formula, space group, case, functional, remark, result
hexagonal Ga2H3O9P3, No. 176, -, r²SCAN, -, total (electronic + ionic) dielectric constant 6
orthorhombic BrSSb, No. 62, -, r2SCAN+rVV10, -, heat of formation -0.5 eV per atom
tetragonal Cd4SSe2Te, No. 121, evaluated at temperature T = 300 K, r2SCAN+rVV10, -, third- to second-order force ratio F3/F2 in percent at classical thermal displacements 24; percentage of the inverse lifetime of heat-carrying phonons due to four-phonon collisions 29; percentage contribution of tunneling to thermal conductivity 3
orthorhombic CaF6Zr, No. 67, -, r²SCAN, has imaginary modes, lowest phonon frequency ω_min (imaginary shown as negative) -37 cm-1; phonon cut-off frequency ν_max 645 cm-1; highest LO phonon frequency at Γ 645 cm-1
chalcopyrite-ordered AsGa2Sb, -, electrons, r2SCAN with spin–orbit coupling, "The undoped crystal's own electrons and holes change the coefficient by 10 μV/K or more up to 10¹⁸ per cm³ at 900 K, and the second set's often at heavier doping and lower temperature too. Those values hang on the gap, and on giving electrons and holes the same relaxation time. r2SCAN usually makes a gap too narrow. HSE06 gives these bands a gap of 0.97 eV", thermoelectric power at 600 K and a carrier density of 1e+18 cm⁻³ -278 μV K⁻¹; thermoelectric power at 600 K and a carrier density of 1e+19 cm⁻³ -206 μV K⁻¹; thermoelectric power at 600 K and a carrier density of 1e+20 cm⁻³ -140 μV K⁻¹
3R-AgO2Sc, -, -, r²SCAN, -, dν/dP of the highest-wavenumber mode 5.9 cm-1/GPa; mode gamma of the highest-energy phonon 1.22; smallest Gruneisen parameter of phonon modes at 50 cm-1 and above -0.9; modulus of volume elasticity 133 GPa
monoclinic Bi6O16P2Ti, No. 5, -, r²SCAN, signs depend on the cell's orientation, ionic contribution to the electro-optic coefficient r22 -5.64 pm/V; ionic contribution to the electro-optic coefficient r32 -5.02 pm/V; ionic contribution to the electro-optic coefficient r43 -4.27 pm/V; ionic contribution to the electro-optic coefficient r61 -3.45 pm/V; ionic contribution to the electro-optic coefficient r12 -2.07 pm/V; ionic contribution to the electro-optic coefficient r63 1.98 pm/V
ZnAl2Te3Se, P1, electrons, r2SCAN with spin–orbit coupling, -, peak thermoelectric power factor per relaxation time at 300 K 8.6 ×10¹⁰ W/(m K² s); peak thermoelectric power factor per relaxation time at 600 K 30 ×10¹⁰ W/(m K² s); peak thermoelectric power factor per relaxation time at 900 K 60 ×10¹⁰ W/(m K² s)
triclinic KNaO7S2, No. 2, holes, HSE06 with spin–orbit coupling, "The holes are so heavy that they may hop rather than move in bands, which the calculation assumes", peak thermoelectric power factor per relaxation time at 300 K 5.4 ×10¹⁰ W/(m K² s); peak thermoelectric power factor per relaxation time at 600 K 5.4 ×10¹⁰ W/(m K² s); peak thermoelectric power factor per relaxation time at 900 K 4.6 ×10¹⁰ W/(m K² s)
orthorhombic NaO4TiY, No. 57, electrons, HSE06 with spin–orbit coupling, -, thermoelectric power at 900 K and a carrier density of 1e+18 cm⁻³ -662 μV K⁻¹; thermoelectric power at 900 K and a carrier density of 1e+19 cm⁻³ -464 μV K⁻¹; thermoelectric power at 900 K and a carrier density of 1e+20 cm⁻³ -266 μV K⁻¹; thermoelectric power at 900 K and a carrier density of 1e+21 cm⁻³ -80 μV K⁻¹
stibnite S3Sb2, No. 62, "Sb 3d core level, reference: antimony, in space group 166", r²SCAN, -, electron binding energy with the valence band edge Ev taken as zero 528.57 eV; BE shift 0.37 eV; core-level shift in the initial-state approximation -0.38 eV; final-state part of the XPS binding energy shift 0.75 eV
orthorhombic S3SeSnSr2, No. 40, holes, HSE06 with spin–orbit coupling, -, peak thermoelectric power factor per relaxation time at 300 K 7.1 ×10¹⁰ W/(m K² s); peak thermoelectric power factor per relaxation time at 600 K 13 ×10¹⁰ W/(m K² s); peak thermoelectric power factor per relaxation time at 900 K 15 ×10¹⁰ W/(m K² s)
hexagonal Ge3O9Sb2, No. 176, -, r2SCAN+rVV10, -, first-neighbor distance r(Ge–O) 1.73 Å; first-neighbor distance r(Sb–O) 2.00 Å
Al2(SeO4)3, R-3, -, r²SCAN, -, per-axis rms displacement of Al atoms from equilibrium at 0 K 0.045 Å; per-axis rms displacement of Se atoms from equilibrium at 0 K 0.034 Å; per-axis rms displacement of O atoms from equilibrium at 0 K 0.061 Å
Cr3W(PO4)6, P1, -, r2SCAN+U and HSE06, signs depend on the cell's orientation, piezoelectric tensor component e31 -0.36 C m⁻²; piezoelectric tensor component e32 0.11 C m⁻²; piezoelectric tensor component e33 0.05 C m⁻²; piezoelectric tensor component e34 0.16 C m⁻²; piezoelectric tensor component e35 0.19 C m⁻²; piezoelectric tensor component e36 -0.02 C m⁻²
triclinic BaLaMnNbO6, No. 1, evaluated at temperature T = 300 K, r2SCAN+U, -, median MFP of heat-carrying phonons 32 nm; median phonon group velocity (heat-carrying modes) 2.9 km s⁻¹; median relaxation time τ of the heat carriers 9.9 ps
cubic Al3InP4, No. 215, P 2p3/2 core level, HSE06, -, electron binding energy with the valence band edge Ev taken as zero 127.40 eV
tetragonal Cl2CuO2Sr2, No. 139, evaluated at temperature T = 300 K, r²SCAN, -, third- to second-order force ratio F3/F2 in percent at classical thermal displacements 17; percentage of the inverse lifetime of heat-carrying phonons due to four-phonon collisions 9; percentage contribution of tunneling to thermal conductivity 5
tetragonal inverse spinel Mg2O4Sn, -, -, r²SCAN, -, "calculated direct gap Eg,dir with spin-orbit coupling included 3.87 eV"
rhombohedral AuInO2, No. 166, -, r²SCAN, -, per-axis rms displacement of Au atoms from equilibrium at 298 K 0.096 Å; per-axis rms displacement of In atoms from equilibrium at 298 K 0.081 Å; per-axis rms displacement of O atoms from equilibrium at 298 K 0.086 Å
trigonal BaNbO6Sb, No. 163, -, HSE06, -, high-frequency relative permittivity 3.51; index of refraction 1.87; birefringence Δn 0.228; reflectance in the transparent region below the gap 0.092; optical polarizability 15.5 Å³ per formula unit
orthorhombic O2PbPd, No. 74, -, HSE06 with spin–orbit coupling, -, ni(600 K) 5.1e+15 per cm³; ni(900 K) 2.1e+17 per cm³
Rb2C6O4Br2·2H2O, P21/c, electrons, HSE06 with spin–orbit coupling, "The electrons are so heavy that they may hop rather than move in bands, which the calculation assumes", thermoelectric power at 300 K and a carrier density of 1e+18 cm⁻³ -738 μV K⁻¹; thermoelectric power at 300 K and a carrier density of 1e+19 cm⁻³ -539 μV K⁻¹; thermoelectric power at 300 K and a carrier density of 1e+20 cm⁻³ -340 μV K⁻¹; thermoelectric power at 300 K and a carrier density of 1e+21 cm⁻³ -132 μV K⁻¹
orthorhombic LiO8U3, No. 38, -, r2SCAN+U, -, energy above the convex hull 2 meV/atom; density 8.19 g/cm3